Computed values

crystal; space group; method; remark; mixing energy relative to BeCu2GeTe4 and BeAg2GeTe4 in the I-42m structure [meV per atom]
BeCuAgGeTe4; I-4, tetragonal; LDA; doubtful: it includes the strain energy of another functional's geometry; -4.653